Within PBEsol on HSE06 geometries, a complex of Al-site Ge and N-site O (Ge_Al–O_N) in AlN (charge -1, spin 1/2, about C1 symmetry, nucleus: Al with 4 N at 1.87 to 1.90 Å, 5.04 Å from the atom with the most spin) (remark: this charge is never the stable one; the isotropic part lacks core polarization) is found to have an isotropic ²⁷Al hyperfine coupling a of 18.1 MHz and an axial ²⁷Al hyperfine coupling b (A∥ = a + 2b) of 1.03 MHz. Within DD-PBE0 on HSE06 geometries, Ca on Al's site next to Y on Al's site in α-Al2O3 (R-3c) (charge 0, spin 1/2, about C1 symmetry, nucleus: Al with 6 O at 1.81 to 1.98 Å, 1.96 Å from the atom with the most spin) (remark: the isotropic part lacks core polarization) is found to have an isotropic ²⁷Al hyperfine coupling a of -17.7 MHz and an axial ²⁷Al hyperfine coupling b (A∥ = a + 2b) of -0.49 MHz.